Computed values

* orthorhombic ScFeB4 in Pbam: r2SCAN meta-GGA (remark: metallic, and in good metals electrons carry most of the heat) B/G ratio 1.16, v_l 10.5 km/s, S-wave velocity V_S 6.67 km/s, average sound velocity 7.34 km/s, Debye temperature (Θ_D) 1068 K, minimum lattice thermal conductivity κ_min 3.2 W m-1 K-1